Computed values

4H-SiC [P63mc], Re on C's site, 4H polytype, quasi-cubic (k) C site, charge +1, 2 unpaired electrons, Re relaxed off the site, no free-carrier scattering, 1e20 defects/cm³ / r2SCAN + T-matrix and Boltzmann transport (remark: this method missed its lab check on dopants that give free carriers; the defect's scattering is probably a little low; leaves out scattering by the defect's spin or reorientation) / phonon thermal conductivity normal to the c-axis at 300 K 111 W/m-K / c-axis lattice thermal conductivity κL at 300 K 102 W/m-K
bixbyite In2O3 [Ia-3], Mn on In's site, C2-symmetric In site, charge +2, 2 unpaired electrons, no free-carrier scattering, 1e20 defects/cm³ / HSE06 (partly with r2SCAN force constants) + T-matrix and Boltzmann transport (remark: the same calculation in r2SCAN missed its lab check on dopants that give free carriers; leaves out scattering by the defect's spin or reorientation) / lattice thermal conductivity κL at 300 K in the mass-only approximation for defect scattering 12.5 W/m-K